{"compound": "monoclinic ZrNi3P2", "space_group": "C2/m", "method": "r2SCAN", "reflectance (450 nm) [%]": 46, "reflectance (550 nm) [%]": 49, "reflectance (633 nm) [%]": 50, "reflectance (650 nm) [%]": 50}
{"compound": "Zr2IrSi2", "space_group": "C2/m", "system": "193Ir Mössbauer spectrum", "method": "r2SCAN", "isomer shift against Ir metal (Ir) [mm/s]": 0.22}
{"compound": "ZrPdAuIn", "space_group": "F-43m", "method": "r2SCAN", "nearest neighbours (Pd–In) [Å]": 2.89, "nearest neighbours (Zr–Au) [Å]": 2.89, "nearest neighbours (Zr–Pd) [Å]": 2.89}
{"compound": "tetragonal SrRuPdGe2", "space_group": "I-4m2", "method": "r2SCAN", "electrons per atom (filled shells, Ru 4d)": 7.6, "band centre from the Fermi level (filled shells, Ru 4d) [eV]": -2.36, "electrons per atom (filled shells, Pd 4d)": 9.3, "band centre from the Fermi level (filled shells, Pd 4d) [eV]": -4.05, "electrons per atom (filled shells, Ge 4s)": 1.5, "band centre from the Fermi level (filled shells, Ge 4s) [eV]": -9.05}
{"compound": "Pd2Zn2In", "space_group": "P4/mbm", "method": "r2SCAN", "states at the Fermi level [per eV per atom]": 0.32}
{"compound": "IrAsP", "space_group": "P21", "method": "r2SCAN", "electrons per atom (filled shells, Ir 5d)": 7.8, "band centre from the valence band top (filled shells, Ir 5d) [eV]": -3.39, "electrons per atom (filled shells, As 4s)": 1.7, "band centre from the valence band top (filled shells, As 4s) [eV]": -11.18, "electrons per atom (filled shells, As 4p)": 3.4, "band centre from the valence band top (filled shells, As 4p) [eV]": -3.79}
{"compound": "AgBiCuF6", "space_group": "C2/c", "method": "r2SCAN", "formation energy [eV per atom]": -1.94}
{"compound": "TiMnAl6", "space_group": "P4/mmm", "method": "r2SCAN", "unscreened plasma energy of free electrons [eV]": 2.65, "least unscreened plasma energy over polarisations [eV]": 1.27, "lowest plasmon [eV]": 16.99, "sunlight absorbed by an opaque piece [%]": 43, "daylight through a 10 nm film [%]": 12, "width of hyperbolic range [eV]": 0.00}
{"compound": "monoclinic K2Co3O6", "space_group": "C2", "method": "r²SCAN+U", "energy above hull [meV/atom]": 25, "density [g/cm³]": 4.53}
{"compound": "Y6AgS5", "space_group": "C2/m", "method": "r2SCAN", "shear modulus [GPa]": 48.1, "Young's modulus [GPa]": 122, "Poisson ratio": 0.27, "density [g/cm³]": 5.07, "hydrostatic bulk modulus [GPa]": 88.2, "universal anisotropy index": 1.1}
{"compound": "orthorhombic ZnNiCrO(PO4)2", "space_group": "Pnma", "method": "r²SCAN+U", "magnetic moment [μB per atom]": 0.00}
{"compound": "triclinic RbHSeO4", "space_group": "P1", "method": "r²SCAN shifted to the HSE06 gap", "refractive index at long wavelengths": 1.59, "electronic permittivity": 2.51, "refractive index at 589 nm": 1.60, "birefringence at long wavelengths": 0.030, "birefringence at 589 nm": 0.030, "Abbe number": 58}
{"compound": "orthorhombic Li2PaSe3", "space_group": "Immm", "method": "HSE06", "calculated least direct gap [eV]": 2.10}
{"compound": "monoclinic C4H12O3Si", "space_group": "P21/c", "method": "r²SCAN + SOC", "r2SCAN gap with the coupling [eV]": 5.56}
{"compound": "hexagonal BaPtS3", "space_group": "P63/mmc", "method": "r2SCAN", "electron mass (in the ab plane) [m_e]": 0.51, "electron mass (along c) [m_e]": 0.38}
{"compound": "monoclinic La8AuGa2", "space_group": "C2/m", "method": "r2SCAN", "states at Fermi level with spin-orbit coupling [per eV per atom]": 0.87}
{"compound": "C12H14AgF6N6P", "space_group": "C2/c", "method": "r²SCAN+rVV10 shifted to the HSE06 gap", "refractive index at long wavelengths": 1.75, "electronic permittivity": 3.06, "refractive index at 589 nm": 1.81, "birefringence at long wavelengths": 0.275, "birefringence at 589 nm": 0.340, "Abbe number": 13}
{"compound": "Cs2NbCl5F", "space_group": "I4mm", "method": "r²SCAN+rVV10", "electron effective mass [electron masses]": 4.60}
{"compound": "HfZrPd4In2", "space_group": "P-6m2", "method": "r2SCAN", "resistivity times mean free path along worst axis [×10⁻¹⁶ Ω m²]": 15.2}
{"compound": "monoclinic Tl2Cu2Zr3S8", "space_group": "C2/m", "method": "r2SCAN", "hole mass (along b) [m_e]": 0.35, "hole mass (at 6° from the normal to the ab plane) [m_e]": 0.92}
{"compound": "tetragonal YSc2Pt9", "space_group": "P4/mmm", "method": "r2SCAN", "colour CIELAB (L*)": 82, "colour CIELAB (a*)": -3, "colour CIELAB (b*)": -3, "colour CIELAB (C*)": 5}
{"compound": "rhombohedral Rb3Y3NpTe8", "space_group": "R-3m", "method": "r²SCAN+rVV10", "nearest neighbours (Np–Te) [Å]": 3.08, "nearest neighbours (Y–Te) [Å]": 3.09, "nearest neighbours (Rb–Te) [Å]": 3.62}
{"compound": "monoclinic BaZn3Ge2", "space_group": "C2/m", "method": "r2SCAN", "electrons per atom (filled shells, Ge 4p)": 4.0, "band centre from the Fermi level (filled shells, Ge 4p) [eV]": -2.97}
{"compound": "orthorhombic C12H17N4O6P", "space_group": "Pmn21", "method": "r²SCAN+rVV10", "hole mass (along c) [m_e]": 7.0}